Simulation summary

## hydroxylated monoclinic HfO2(001), with 7.6 bridging OH per nm², then modified (OH replaced by Br: 0.9 per nm²), recoil ejection of HfBr from the surface, HfBr launched as a whole with 17.0 eV along the outward normal, its Hf having 6 bonds to surface O and lying 2.44 Å below the outermost atom, 1.06 nm² surface cell, T = 0 K, single trajectory
r2SCAN molecular dynamics results
remark: may be off, as the trajectory didn't conserve energy well
rise in potential energy 149.56 fs into the simulation: 10.54 eV
rise in potential energy 190.7 fs into the simulation: 11.27 eV
rise in potential energy 233.14 fs into the simulation: 11.00 eV
rise in potential energy 281.46 fs into the simulation: 11.66 eV